DFT results

NbTc in Pm-3m was studied in the RPA on formation and cohesion (on PBEsol's orbitals), where its RPA formation energy equals -0.39 eV atom⁻¹.
Within r2SCAN, TlCrS2 in R3m is found to have a μ_0M (r2SCAN) of 0.42 T.